DFT results

MACE-MPA-0 (machine-learned potential) predicts that Ni3Ru2CoGeSi5 (P4mm) has an energy of formation of -0.4 eV per atom.
GGA-PBEsol gives CdSb2 (Pa-3) an energy of formation of 0.2 eV per atom.
r²SCAN gives AuK5O2Se (P4/mmm) an energy of formation of -1.2 eV per atom.
N12 gives Mo3Ru4Zn (R-3m) an energy of formation of 0.1 eV per atom.
r²SCAN gives GaFe5Ti4 (P4/mmm) an energy of formation of -0.2 eV per atom.
WC gives Rh3CoAs4S4 (R3) (remark: doubtful: it includes the strain energy of another functional's geometry) an energy of formation of -0.6 eV per atom.
rMS-RPBEl predicts that ordered SnTe0.75Se0.25 (Pm-3m) has an energy of formation of -0.3 eV per atom.
HSE predicts that ordered CaAl0.5Ga0.5N (I-4m2) (remark: doubtful: it includes the strain energy of another functional's geometry) has an energy of formation of -0.8 eV per atom.
GGA-PBEsol gives ordered Ta0.5Nb0.5W2Mo (P-4m2) an energy of formation of -0.1 eV per atom.
HSE gives ZrCs2I3Cl3 (Fmm2) an energy of formation of -1.8 eV per atom.
GGA-PBEsol gives A15 GaV3 (Pm-3n) (spins ferromagnetic) an energy of formation of -0.2 eV per atom.
LDA gives Ni2Np (R-3m) an energy of formation of 0.0 eV per atom.